DFT results

At the harmonic transition-state theory on r²SCAN+rVV10//rev-vdW-DF2 level, the reaction (MeCp)* + O* → cyclo[C(CH2)CHCHCHCH]* + OH* on Ir(111) (remark: the same calculation in rev-vdW-DF2 missed its lab check on barriers; the barrier may be too low, as DFT didn't follow the whole path) shows a 200 °C forward rate constant per site at unit coverages, log10(k/s⁻¹) of 2.0, a 300 °C forward rate constant per site at unit coverages, log10(k/s⁻¹) of 3.9, a 400 °C forward rate constant per site at unit coverages, log10(k/s⁻¹) of 5.2 and a log10 of the backward rate constant in site⁻¹ s⁻¹ at 300 °C and unit coverages of 0.9.
At the HSE06 + Boltzmann transport with a constant relaxation time level, C15 NbBe2 (crystal structure from r2SCAN) (remark: the same calculation in r2SCAN missed its lab check on Hall coefficients for a constant mean free path) shows an ordinary Hall coefficient R0 in the weak-field limit at 295 K (negative for electron-like carriers) of 2.34 ×10⁻¹⁰ m³/C.